According to rev-vdW-DF2, C<sub>2</sub>H<sub>5</sub>(a) → CH<sub>3</sub>(a) + CH<sub>2</sub>(a) on the ruthenium (10-15) surface (remark: this method missed its lab check) has an activation energy from the adsorbed reactant of 1.01 eV.
At the r²SCAN+rVV10//rev-vdW-DF2 level, scission of surface-bound CHCHCHCH into surface-bound CHCHCH and CH on the N/Ti termination of TiN(100) (remark: the same calculation in rev-vdW-DF2 missed its lab check) shows an activation energy from the adsorbed reactant of 1.97 eV.
According to optB88-vdW//rev-vdW-DF2, the reaction RuCl2(CO)3* → RuCl2(CO)2* + CO* on Al-terminated RuAl(100) (remark: the same calculation in rev-vdW-DF2 missed its lab check; it probably has a faster way to split) has an activation energy from the adsorbed reactant of 0.82 eV and a transition-state energy referenced to the vapour-phase reactant of -3.79 eV.
According to RPBE//rev-vdW-DF2, loss of one H atom from adsorbed CH<sub>3</sub>CC to the surface, forming CH<sub>2</sub>CC* and H*, on Al-terminated Al<sub>3</sub>Ti(110) has an activation energy from the adsorbed reactant of 1.28 eV.
According to rev-vdW-DF2, CH<sub>3</sub>_ads → CH<sub>2</sub>_ads + H_ads on silicon-terminated tetragonal WSi<sub>2</sub>(112) (remark: this method missed its lab check; the surface itself rearranges) has an activation energy from the adsorbed reactant of 1.54 eV.
At the r²SCAN+rVV10//rev-vdW-DF2 level, the reaction Ir(MeCp)(chd)* → Ir(chd)* + (MeCp)* on Ir(111) precovered with 3.7 NH per nm² (1.61 nm² cell, chd: 1,3-cyclohexadiene) (remark: the same calculation in rev-vdW-DF2 missed its lab check on clean surfaces' barriers; the search may have missed a lower arrangement of the layer; DFT didn't follow the whole path) shows an activation energy from the adsorbed reactant of 0.97 eV.
According to r²SCAN+rVV10//rev-vdW-DF2, loss of one H atom from adsorbed CH<sub>3</sub>CH<sub>2</sub>CH<sub>3</sub> to the surface, forming CH<sub>3</sub>CHCH<sub>3</sub>* and H*, on Si-terminated NiSi<sub>2</sub>(111) (remark: the same calculation in rev-vdW-DF2 missed its lab check) has an activation energy from the adsorbed reactant of 1.42 eV and a transition-state energy referenced to the vapour-phase reactant of 1.13 eV.
According to r²SCAN+rVV10//rev-vdW-DF2, the elementary step CH<sub>3</sub>CHCHCCH* + * → CH<sub>3</sub>CCHCCH* + H* on Mo(321) (remark: the same calculation in rev-vdW-DF2 missed its lab check) has an activation energy from the adsorbed reactant of 0.47 eV and a transition-state energy referenced to the vapour-phase reactant of -4.60 eV.
At the r²SCAN+rVV10//rev-vdW-DF2 level, the elementary step cyclo[C(CH<sub>2</sub>CH<sub>3</sub>)(SiCl)CHCHCHCH]* → cyclo[C(CH<sub>2</sub>CH<sub>3</sub>)(Si)CHCHCHCH]* + Cl* over Si-terminated IrSi(011) (lattice parameters b < a < c) (remark: the same calculation in rev-vdW-DF2 missed its lab check; the saddle has no imaginary mode on a rigid slab) shows an activation energy from the adsorbed reactant of 0.34 eV.
According to rev-vdW-DF2, the CH<sub>3</sub>CHCH_ads → CH<sub>3</sub>CCH_ads + H_ads step on the Ru/Si-terminated surface of CsCl-type RuSi(110) (remark: this method missed its lab check) has an activation energy from the adsorbed reactant of 0.81 eV.
According to r²SCAN+rVV10//rev-vdW-DF2, the bond-breaking step that turns adsorbed CH<sub>3</sub>NHCH into adsorbed CH<sub>3</sub>NHC plus hydrogen adatom on Al/Co-terminated CoAl(110) (remark: the same calculation in rev-vdW-DF2 missed its lab check; the saddle is mainly another motion than the bond's breaking; the slab's lower magnetic state isn't used) has an activation energy from the adsorbed reactant of 0.37 eV.
According to RPBE//rev-vdW-DF2, the reaction Al(N(CH3)2)2Cl* → Al(N(CH3)2)2* + Cl* on Al-terminated γ-TiAl(110) has an activation energy from the adsorbed reactant of 0.38 eV and a transition-state energy referenced to the vapour-phase reactant of -1.02 eV.
According to r²SCAN+rVV10//rev-vdW-DF2, the reaction Mo(HN(CH3)2)N* → MoN* + HN(CH3)2* on Mo/N-terminated β-Mo2N(001) (remark: the same calculation in rev-vdW-DF2 missed its lab check; the program warned about an electronic state) has an activation energy from the adsorbed reactant of 1.17 eV.
According to rev-vdW-DF2, dissociation of adsorbed CH<sub>3</sub> into CH<sub>2</sub>* and H* on Al-terminated θ-CuAl<sub>2</sub>(001) (remark: this method missed its lab check) has an activation energy from the adsorbed reactant of 1.47 eV.
At the RPBE//rev-vdW-DF2 level, the reaction Mo(CO)6* → Mo(CO)5* + CO* on Si-terminated tetragonal MoSi2(112) precovered with 2.4 Cl per nm² (in-plane cell area 1.65 nm²) (remark: the reactant is unbound in this method, so this means little) shows an activation energy from the adsorbed reactant of 1.68 eV.
At the r²SCAN+rVV10//rev-vdW-DF2 level, the elementary step *NO → *N + *O on the Si-terminated (110) surface of Mo<sub>5</sub>Si<sub>3</sub> (remark: the same calculation in rev-vdW-DF2 missed its lab check) shows an activation energy from the adsorbed reactant of 0.40 eV.